Computed values

At the DFT-r2SCAN level, Mg2ZnCoF8 (space group P-1) shows a mean atomic volume of 11 Å^3/atom. At the DFT-r2SCAN level, GaPt3Ag12 (space group No. 229) shows a mean atomic volume of 17 Å^3/atom. At the DFT-r2SCAN level, Na2Li2PtO4 (space group No. 8) shows a mean atomic volume of 12 Å^3/atom. At the PET-MAD-S 1.6 (machine-learned potential) level, LaPdSb2 (space group No. 129) shows a mean atomic volume of 26 Å^3/atom. According to EAM (force field), AgCu2Al4 (space group No. 107) has a mean atomic volume of 15 Å^3/atom. At the DFT-PBEsol level, Ti2Nb2In (space group No. 12) shows a mean atomic volume of 18 Å^3/atom. At the DFT (LDA) level, BaCaPb (space group No. 129) shows a mean atomic volume of 37 Å^3/atom. At the DFT-PBEsol level, Sc2PS (space group No. 59) shows a mean atomic volume of 18 Å^3/atom.